Calculated properties

According to PBE+D3, Zn<sub>2</sub>GeSiN<sub>4</sub> (Pc) ((001) in-plane biaxial strain of +1.5%) has a hole mass (harmonic mean over directions) of 1.081 m_e.
According to DFT-r2SCAN, Ga4Al2P3As3 (P3m1) (-1% uniaxial strain along [11-20]) has a hole mass (harmonic mean over directions) of 0.264 m_e, an energy relative to the unstrained cell of 0.960 meV/atom and a uniaxial stress, positive in tension of -1.377 GPa.
According to DFT-PBE, Sr<sub>3</sub>Ti<sub>2</sub>SnO<sub>9</sub> (P4/mmm) (under uniaxial strain of +1.2% in the [100] direction) (remark: doubtful) has a hole mass (harmonic mean over directions) of 1.201 m_e.
According to PBE+D3(BJ), CrI<sub>2</sub> (P2<sub>1</sub>) (-3% uniaxial deformation along [100], cell otherwise fixed) (remark: doubtful: the gap is so narrow that the bands may be inverted) has a hole mass (harmonic mean over directions) of 1.922 m_e.
At the DFT (LDA) level, ordered In<sub>0.6</sub>Al<sub>0.4</sub>P (R3m) ((0001) in-plane biaxial strain of +1.2%) shows a hole mass (harmonic mean over directions) of 0.202 m_e.
According to DFT-PBEsol, a sheet of BiSbSeTe<sub>2</sub> has a hole mass (harmonic mean over directions) of 0.294 m_e.
According to DFT-PBEsol, Sn<sub>2</sub>GeSi<sub>3</sub>N<sub>8</sub> (Pm) (remark: doubtful) has a hole mass (harmonic mean over directions) of 1.559 m_e.
At the PBE+D3(BJ) level, CdZnGeO4 (Imma) (on the lattice of CdZnSiO4) (remark: doubtful) shows a hole mass (harmonic mean over directions) of 1.530 m_e.